hydroxylated m-HfO2(-111) with terminal and bridging OH coverages of 2.3 and 2.3 nm⁻², surface Hf atom (bonded to 6 O, and to F of the adsorbate; 1.9 Å below the adsorbate-free surface's top heavy atom) beside intact adsorbed CHF3, adsorbate coverage of 0.76 per nm² by r²SCAN on r²SCAN+rVV10 geometries → Bader effective charge of hafnium in the ground state 2.65 e, Bader charge of Hf with the core hole (hole charge included) 2.79 e